Computed values

With r²SCAN, we obtain for BaMg2O3 (space group Immm) (-0.8% biaxial strain in the (100) plane) a strain energy of 1.019 meV per atom and an avg. in-plane stress (+ = tension) of -1.374 GPa.
With SevenNet-0 (machine-learned potential), we obtain for orthorhombic PdPt2NiV2 (space group Pmm2) (remark: doubtful: it relaxed to a cell whose proportions differ from the given one's by over 8%) an incompressibility of 211 GPa.
Calculations on Mg3TaPd4 (space group P4/mmm) with r²SCAN yield a volume per atom of 16 Å3/atom.
With SevenNet-l3i5 (machine-learned potential), we obtain for orthorhombic Au2KPSe4 (space group I222) (pressure: 3 GPa) (remark: doubtful: it relaxed to a cell whose proportions differ from the given one's by over 8%; without LO-TO splitting) a highest phonon wavenumber at q = 0 (without LO–TO splitting) of 340 cm^-1.